First-principles data

According to HSE06, CaPtGe [Imm2] (at 4.5 GPa) has a calculated band gap Eg of 0.00 eV.
According to HISS, L12 NbZn3 [Pm-3m] has a calculated band gap Eg of 0.00 eV.
According to PBE0, AuAlS2 [P63/mmc] has a calculated band gap Eg of 3.15 eV.
At the HSE06+D3(BJ) level, TiSnSe₄ [C2/m] shows a calculated band gap Eg of 0.00 eV.
At the HSE06 level, Ca₃Sn₂PbTe₆ [C2/m] (biaxial ε∥ = +1%, (001) plane) shows a calculated band gap Eg of 0.77 eV.
According to r²SCANh, SrScInO4 [Cmc21] has a calculated band gap Eg of 4.69 eV.
At the HISS level, Mg₂PbSiP₄ [I4̄] shows a calculated band gap Eg of 2.00 eV.
At the vdW-DF-cx level, ordered Cd₀.₂Hg₀.₄Zn₀.₄Se [I4̄m2] (biaxial ε∥ = -2%, (001) plane) (remark: doubtful: the gap is so narrow that the bands may be crossed or inverted) shows a calculated band gap Eg of 0.14 eV.